First-principles data

1. amorphous InGaZnO4 quenched at 3 K/ps, hydroxyl's H at interstitial H (charge +1): DFT (r2SCAN) (remark: such values missed their lab check, which had only other elements; a learned potential made the glass; some sites include a lasting rearrangement of the glass) size of the quadrupole coupling C_Q of ²H (mean over the 3 sites where its O is bonded to 1 In, 1 Ga and 1 Zn) 0.236 MHz, mean abs(C_Q) for ²H over the 3 sites whose O is coordinated to 1 In + 1 Zn 0.242 MHz, mean abs(C_Q) for ²H over the 4 sites whose O is coordinated to 1 In + 2 Zn 0.220 MHz
2. amorphous phase of In-Ga-Zn-O with 1:3:6 cation stoichiometry, H on metal at interstitial H (charge -1): HSE06 on r2SCAN geometries (remark: such values missed their lab check, which had only other elements; a learned potential made the glass; some sites include a lasting rearrangement of the glass; most sites probably have a lower form) ²H C_Q magnitude (mean of 16 sites) 0.067 MHz, min abs(C_Q) for ²H over 16 sites 0.048 MHz, ²H C_Q magnitude (max. of 16 sites) 0.078 MHz, 1σ variation over 16 sites in the unsigned ²H NMR quadrupolar coupling C_Q 0.011 MHz, size of the quadrupole coupling C_Q of ²H (mean over the 4 sites where it's bonded to 1 Ga and 1 Zn) 0.064 MHz, size of the quadrupole coupling C_Q of ²H (mean over the 6 sites where it's bonded to 2 Zn) 0.062 MHz